According to SevenNet-0 (machine-learned potential), TiNi$_2$Pt in Fm$\bar{3}$m has a lowest optical phonon at the zone centre (negative if imaginary) of 95.33 cm⁻¹.
At the vdW-DF-cx level, TiCu in P4/mmm (using the MoCu cell parameters) shows a magnetic moment of 0.00 μB/atom.
According to PET-MAD-S 1.6 (machine-learned potential), rock-salt SrTe in Fm$\bar{3}$m (P = 4 GPa) has a volume of 34.0 Å³/atom.
Measurements on unstrained AlN (wurtzite, P63mc) find a bulk modulus of 210 GPa (300 K). At the GGA-PBEsol level, wurtzite AlN in P6$_3$mc (+1.2% strain applied along the [1$\bar{1}$00] axis) shows a bulk modulus of 197 GPa.
At the PW91 level, VNbCB in R3m (using the VNbCN cell parameters) shows a density of states within about 0.2 eV of the Fermi level of 0.436 states/eV per atom and a mean Fermi velocity of 3.943 10⁵ m/s.
According to DFT-LDA, antifluorite Li$_2$Se has a shear modulus (Hill average) of 28.46 GPa, a Young's modulus (Hill average) of 68.56 GPa, an elastic constant C11 of 73.09 GPa, an elastic constant C12 of 21.45 GPa and an elastic constant C44 of 30.37 GPa.
At the GGA-PBEsol level, ZrWN in P4/nmm shows a density of states within about 0.2 eV of the Fermi level of 0.877 states/eV per atom.
At the HSE06+D3(BJ) level, B$_2$AlN$_3$ in P3m1 shows a calculated band gap of 4.28 eV.